First-principles data

When an isolated pair of neutral Mg and Sc atoms (lowest electronic state found, classical scattering by the repulsive part of the potential, Sc striking Mg at rest, by laboratory energy) is calculated with scalar-relativistic r2SCAN (remark: not checked against measurements), the nuclear stopping cross section (at 285 eV) is 411 eV Å², the nuclear stopping cross section (at 855 eV) is 634 eV Å², the nuclear stopping cross section (at 2850 eV) is 940 eV Å² and the nuclear stopping cross section (at 8549 eV) is 1220 eV Å². We ran scalar-relativistic r2SCAN on an isolated neutral Xe–Bi atom pair (lowest-energy electronic solution found, classical scattering integral over the repulsive part of the pair potential, Bi impact on Xe at rest, energy as E<sub>lab</sub>) (remark: not checked against measurements) and found that its nuclear stopping cross section (at 259 eV) is 818 eV Å², its nuclear stopping cross section (at 778 eV) is 1550 eV Å², its nuclear stopping cross section (at 2592 eV) is 2970 eV Å² and its nuclear stopping cross section (at 7775 eV) is 4920 eV Å².